Calculated properties

Crystal; System; Method; Remark; Core-level Ir 4f7/2 binding energy (from the Fermi level, calibrated to one measured line) [eV]; Core-level Ir 4f7/2 binding-energy shift (relative to the substrate's own line) [eV]
Ir(111), with a quarter layer of O in fcc hollows (2×2); "surface Ir atom (bonded to 9 Ir, and to O of the adsorbate; 1.2 Å below the adsorbate-free surface's top heavy atom) beside intact adsorbed H2O2, coverage 0.98 per nm²"; RPBE ΔSCF on r2SCAN+rVV10 geometries; at best metastable, as a reacted form is lower; 60.46; -0.35